r2SCAN meta-GGA run on Hg1 Mg3 Se8 Zn4 [P3m1] finished: computed energy band gap = 1.05 eV
PBEsol+D3 run on stannic fluoride (SnF₄) [C2/c], under 4 GPa (remark: doubtful) finished: hole effective mass mh* harmonically averaged over directions = 2.487 m_e
r2SCAN meta-GGA run on Al1 In1 P1 Sb1 [P4̄m2] finished: V/N = 27.3 Å3/atom
HSE06 hybrid DFT run on ordered Sn₀.₂₅Ge₀.₁₂₅Si₀.₆₂₅ [Ima2] finished: relative energy E_rel (reference: Amm2 ordering) = 7.941 meV/atom
DFT (PBEsol) run on BaSrO4 [C2/m], at 12 GPa finished: median optical transition energy = 9.942 eV
PET-OMat-S (machine-learned potential) run on Co3 Ni3 Pt2 [R3m] finished: second-order elastic constant C44 = 78.87 GPa, VRH Poisson's ratio = 0.298, isotropic aggregate VP = 5.228 km/s, transverse acoustic velocity vT in polycrystalline form = 2.804 km/s, elastic-constant Debye temperature TD = 403.6 K
PET-OMAD-S (machine-learned potential) run on Au2 Nb3 [I4/mmm], under biaxial strain of -1% in the (001) plane finished: energy relative to the unstrained structure = 2.928 meV/atom, average in-plane stress (σxx + σyy)/2 (tensile > 0) = -2.742 GPa
DSH run on In1 La1 O1 Se2 [Aem2] finished: computed minimum vertical band gap = 1.873 eV
MS1 run on Ca3 N1 Sb2 Sc1 [Immm] finished: computed energy band gap = 0.19 eV
DFT (PBEsol) run on Au8AgSn2 [C2/m], -1.5% uniaxial strain along [100], other dimensions held finished: near-Fermi-level density of states (DOS, window half-width ≈ 0.4 eV) = 0.289 states/eV per atom, energy relative to the unstrained structure = 2.126 meV/atom, uniaxial normal stress (compression negative) = -2.424 GPa
r2SCAN+rVV10 run on Ba1 O6 Sr2 Zn3 [C2] finished: conduction-band effective mass = 0.38 m_e
TASK run on Al1 Rb1 S2 [Immm] finished: computed minimum vertical band gap = 5.870 eV
DFT (PBEsol) run on Cu1 Mn3 [Pmmn] (remark: doubtful) finished: net spin moment = 0.22 μB per atom
r2SCAN meta-GGA run on AgCd2GaS4 [Pmn21], -3.6% uniaxial strain along [001] finished: conduction-band effective mass = 0.17 m_e
vdW-DF2 run on Cu3 Ni5 Sn4 Zr4 [P4̄3m] finished: V/N = 17.4 Å3/atom
r2SCAN+rVV10 run on VPt3 [Pm-3m] finished: computed energy band gap = 0.00 eV